Computed values

1. Ti5NbCo6 in Immm, (001) surface, 11.7 Å film: r²SCAN+rVV10 (remark: doubtful: it includes the strain energy of another functional's geometry) surface energy γ 2.72 J/m^2
2. (100)-oriented BaGa₂Si₂ surface in Cmcm, no. 63, film thickness 8.5 Å: r²SCAN+SOC (remark: doubtful: it includes the strain energy of another functional's geometry) surface energy γ 0.76 J/m^2
3. (101)-oriented Mn₅ZnGa₄ surface in P4/mmm, no. 123, film thickness 7.9 Å: HSE03 (remark: doubtful: it includes the strain energy of another functional's geometry) surface energy γ 0.97 J/m^2
4. ZrRuAl in Cmcm, (100) surface, 4.1 Å film: PET-MAD-S 1.6 (machine-learned potential) surface energy γ 2.10 J/m^2
5. (010)-oriented NbFeP surface in Pnma, no. 62, film thickness 7.1 Å: r2SCAN (remark: doubtful: it includes the strain energy of another functional's geometry) surface energy γ 2.72 J/m^2
6. (010)-oriented Ba₃TcO₆ surface in C2/m, no. 12, film thickness 12.0 Å: MACE-MPA-0 (machine-learned potential) surface energy γ 0.54 J/m^2
7. (0001)-oriented Fe₄Co₃ surface in R3̄m, no. 166, film thickness 11.3 Å: r2SCAN surface energy γ 2.63 J/m^2
8. (110)-oriented IrPt₈ surface in I4/mmm, no. 139, film thickness 5.9 Å: vdW-DF2 (remark: doubtful: it includes the strain energy of another functional's geometry) surface energy γ 1.31 J/m^2